First-principles data

We ran DFT (LDA) on B2 NiMn in No. 221 and found that its net magnetization is 2.09 μB/atom. We ran DFT-r2SCAN on Cr3AlB6O15 in No. 146 and found that its net magnetization is 0.12 μB/atom. When BaGd2FeSe5 in No. 140 is calculated with PBE+U, the net magnetization is 2.00 μB/atom. When Bi2CoNiO6 in No. 99 (under uniaxial strain of +2% in the [001] direction, other dimensions fixed) is calculated with rev-vdW-DF2, the net magnetization is 0.14 μB/atom. We ran DFT-PBE on YbMn2Sb2 in P-3m1 (-1% biaxial strain in the (0001) plane) and found that its net magnetization is 0.00 μB/atom. When double perovskite Ba2CoMoO6 is calculated with LAK, the net magnetization is 0.30 μB/atom. We ran PBE+U on Rb2NiV2O7 in No. 18 and found that its net magnetization is 0.17 μB/atom. We ran DFT-PBEsol on hexagonal FeS in No. 194 (lattice fixed to that of FeSe) and found that its net magnetization is 1.52 μB/atom. We ran DFT-PBEsol on PtMn in No. 123 (P = 10 GPa, initial space group P4/mmm) and found that its net magnetization is 2.13 μB/atom. We ran DFT-r2SCAN on Li4V5Cr3O16 in No. 8 and found that its net magnetization is 0.54 μB/atom. We ran DFT-PBEsol on Sr2RuSnO6 in No. 124 and found that its net magnetization is 0.20 μB/atom. We ran revPBE on VCo2NiSi2 in No. 26 and found that its net magnetization is 0.32 μB/atom.